Calculated properties

- CaYNi2In4 (Amm2): r²SCAN real relative permittivity (n² − k²) at 633 nm -0.38, imaginary dielectric function ε2(633 nm) 20
- Tl2ZnBr3Cl (P21/m): r2SCAN+rVV10 cell volume per atom 30.9 Å³ per atom
- Ac2Na3PuTe6 (C2/m): r2SCAN+rVV10 calculated minimum direct band gap 0.96 eV, bandgap calculated with spin–orbit coupling (SOC) 0.80 eV
- O12Rb2Te3U (R-3m): r²SCAN principal EFG component Vzz at the Rb site -0.56 ×10²¹ V/m², Rb quadrupolar asymmetry parameter ηQ 0.00, absolute value of eQV_zz/h at the rubidium nucleus 1.81 MHz, frequency of the uppermost Rb NQR line 0.904 MHz, principal EFG component Vzz at the Te site -10.6 ×10²¹ V/m², Te quadrupolar asymmetry parameter ηQ 0.53